BaLaN4 (C2) by HSE06 hybrid DFT (remark: doubtful: it includes the strain energy of another functional's geometry) → ΔHf -0.57 eV atom⁻¹
La2ScInO (P4/mmm) by OFR2 → ΔHf -1.49 eV atom⁻¹
ordered Sb2Te2.75S0.25 (Pm) by r2SCAN+D3(BJ) → ΔHf -0.12 eV atom⁻¹
Rb2MgICl3 (Immm) by r2SCAN+D3(BJ)-ATM → ΔHf -2.07 eV atom⁻¹
Tl2AgIrCl6 (P-3m1) by DFT-LDA (remark: doubtful: it includes the strain energy of another functional's geometry) → ΔHf -0.77 eV atom⁻¹
Ta3WMo2 (P4/mmm) by optB88-vdW → ΔHf -0.16 eV atom⁻¹
GePdNi2Si2 (P4mm) by r2SCAN meta-GGA → ΔHf -0.24 eV atom⁻¹
H2Mg2O3 (P-3m1) by RPA@r2SCAN → ΔHf -2.21 eV atom⁻¹
CaLaRuNi (Amm2) by r2SCAN meta-GGA → ΔHf -0.10 eV atom⁻¹
MgCd2Sc6In3 (C2/m) by GGA-PBEsol → ΔHf -0.39 eV atom⁻¹
AgBiF4 (I41/amd) by SevenNet-l3i5 (machine-learned potential) → ΔHf -2.00 eV atom⁻¹
CoPd3Si8 (Pm-3m) by r2SCAN meta-GGA → ΔHf -0.23 eV atom⁻¹
Sn7Ge3Si2 (P3m1) by HSE06 hybrid DFT → ΔHf 0.11 eV atom⁻¹
Ag2ZnSiSe2S2 (Pc) by SCAN (remark: doubtful: it includes the strain energy of another functional's geometry) → ΔHf -0.50 eV atom⁻¹
Ca2ZnY (P4mm) by HSE06 hybrid DFT (remark: doubtful: it includes the strain energy of another functional's geometry) → ΔHf -0.11 eV atom⁻¹
Ti2NiAl3 (R-3m) by HSE06 hybrid DFT → ΔHf -0.50 eV atom⁻¹
Ni6Zn2C (Fm-3m) by DFT-LDA → ΔHf -0.24 eV atom⁻¹
Bi4Sb2S3 (P-3m1) by rVV10 → ΔHf -0.19 eV atom⁻¹
Zr6HfAl (P-6m2) by TM → ΔHf -0.11 eV atom⁻¹
Ca4Zr3O10 (I4/mmm) by GGA-PBEsol → ΔHf -3.17 eV atom⁻¹
HfTaMo4 (Cmmm) by DFT-LDA (remark: doubtful: it includes the strain energy of another functional's geometry) → ΔHf -0.15 eV atom⁻¹
Cd2Si (Fm-3m) by r2SCAN+D3(BJ) → ΔHf 0.21 eV atom⁻¹
AuCuSb (F-43m) by rSCAN → ΔHf 0.07 eV atom⁻¹
La2Ir2Cu (Immm) by HSE06 hybrid DFT (remark: doubtful: it includes the strain energy of another functional's geometry) → ΔHf -0.62 eV atom⁻¹
CaAu2 (Imma) by MACE-MPA-0 (machine-learned potential) → ΔHf -0.72 eV atom⁻¹
IrRh2Pt (I4/mmm) by DFT-LDA (remark: doubtful: it includes the strain energy of another functional's geometry) → ΔHf 0.00 eV atom⁻¹
LuIr3B2 (P6/mmm) by r2SCAN meta-GGA → ΔHf -0.73 eV atom⁻¹
Ru4Zn2GaGe (P4/mmm) by SevenNet-l3i5 (machine-learned potential) → ΔHf -0.13 eV atom⁻¹
BaTiNiAs2 (I-4m2) by HSE06 hybrid DFT (remark: doubtful: it includes the strain energy of another functional's geometry) → ΔHf -1.06 eV atom⁻¹
VP (P-6m2) by r2SCAN+rVV10 → ΔHf -0.88 eV atom⁻¹ [experiment: VP (P63/mmc): formation enthalpy -255.2 kJ/mol, or -1.322 eV/atom (298 K)]
KAlC2O6 (R-3) by r2SCAN meta-GGA → ΔHf -2.13 eV atom⁻¹
Bi2CuO4 (P4/ncc) by mBEEF (remark: not the ground state; doubtful: it includes the strain energy of another functional's geometry) → ΔHf -1.15 eV atom⁻¹